Computed values

bcc lithium(110)/hexagonal aluminum diboride (10-11), fit 2; r2SCAN+rVV10; work of separation 1.91 J m⁻²; smallest cross-interface atomic separation 2.32 Å; contact potential -1.20 eV
orthorhombic arsenic pentoxide (100)/cubic indium phosphide (100); r2SCAN+rVV10; smallest cross-interface atomic separation 1.50 Å
cubic cesium hexachloroplatinate (110)/cubic gallium arsenide (110) junction; r2SCAN+rVV10 with HSE06 band edges; valence-band offset (film minus the substrate) -1.98 eV; conduction-band offset (film minus the substrate) -0.130 eV
cubic AuZn(110)/cubic gallium antimonide (110); r2SCAN+rVV10; smallest cross-interface atomic separation 2.56 Å; dipole potential step across the interface 0.597 eV